Computed values

Task: estimate the PBE0 result for PbHg2ZnTeS3 [Pmm2, orthorhombic].
Answer: mixing energy relative to PbHg2ZnTe4 and PbHg2ZnS4 in the Pmm2 structure -2.319 meV atom⁻¹

Q: What does PET-MAD-S 1.6+D3(BJ) (machine-learned potential) give for PbHg2ZnTe2S2 [Pmm2, orthorhombic] (remark: doubtful: the cell and its end members may not have kept one structure)?
A: The mixing energy relative to PbHg2ZnTe4 and PbHg2ZnS4 in the Pmm2 structure is 71.74 meV atom⁻¹.